Formula, System, Theory, Remark, Binding constant expressed as log10 K at 25 °C
the aqueous equilibrium [Ir(H2O)6]³⁺ + C2H7NO ⇌ [Ir(C2H7NO)(H2O)4]³⁺ + 2 H2O, "ligand, in any protonation state: ethanolamine", PBE0-D3(BJ)/SMD//B3LYP-D4 with no outer waters, the same calculation in ωB97M-V/SMD missed its lab check; the method's mean absolute error on like measurements is 10.0 log units, 19.5